First-principles data

With r2SCAN meta-GGA, we obtain for CaLaC (space group C2/m, No. 12) an E_f of -0.18 eV per atom.

With r2SCAN meta-GGA, we obtain for Dy2Pd2In (space group P4/mbm) a mean atomic volume of 21.7 Å³/atom.

Calculations on Cu2Ga2Te3S (space group C2, No. 5) with r2SCAN meta-GGA yield a computed electronic band gap of 0.77 eV.

With r2SCAN+rVV10, we obtain for Zr2Zn(001) surface (space group I4/mmm, No. 139) an E_vac − EF of 4.16 eV.

Calculations on YBi(AsO4)2 (space group I-4m2, No. 119) with r2SCAN meta-GGA yield a computed electronic band gap of 3.90 eV.

Calculations on CdBeS2 (space group I-42d, No. 122) with HSE06 hybrid DFT yield a computed minimum direct band gap of 3.53 eV.

Calculations on Ba5Dy8Zn4O21 (space group I4/m, No. 87) with PBE0 yield a high-frequency dielectric constant ε∞ of 3.96.

Calculations on Ca4MgSn3 (space group I4/mcm, No. 140) with r2SCAN meta-GGA yield an E_f of -0.71 eV per atom.